{"formula": "a-InGaZnO (In:Ga:Zn = 3:1:1)", "case": "O atom (of those within 4 Å) whose 1s level changes most at an O vacancy (charge 0)", "xc": "r2SCAN with a full core hole", "remark": "such values missed their lab check; a learned potential made the glass; some sites may ionize in a larger cell; some sites aren't minima in HSE06; some sites include a lasting rearrangement of the glass", "1σ scatter in the centre of gravity of the oxygen K-edge absorption among 31 sites [eV]": 0.25, "E_centroid (O K-edge XAS, 528–548 eV, 1 eV broadening, calibrated to expt. ZnO peak, avg. of the 3 sites bonded to 2 In + 1 Ga) [eV]": 538.63, "3-site mean of the normalised first moment M1/M0 of the O K-edge XAS for absorbers bonded to 2 In, 1 Ga and 1 Zn (528–548 eV integration window, 1 eV broadening, calibrated against the measured ZnO peak) [eV]": 538.32, "6-site mean of the normalised first moment M1/M0 of the O K-edge XAS for absorbers bonded to 3 In (528–548 eV integration window, 1 eV broadening, calibrated against the measured ZnO peak) [eV]": 538.34, "E_centroid (O K-edge XAS, 528–548 eV, 1 eV broadening, calibrated to expt. ZnO peak, avg. of the 4 sites bonded to 3 In + 1 Ga) [eV]": 538.28, "3-site mean of the normalised first moment M1/M0 of the O K-edge XAS for absorbers bonded to 1 In, 1 Ga and 2 Zn (528–548 eV integration window, 1 eV broadening, calibrated against the measured ZnO peak) [eV]": 538.57}